| Compound | Space group | Case | Method | Reduction potential vs. Li [V] | Q_red (first step, Li uptake) [mAh/g] |
|---|---|---|---|---|---|
| LuCoC | P42/mmc | metal: Li | DFT (r2SCAN) | 0.00 | 0 |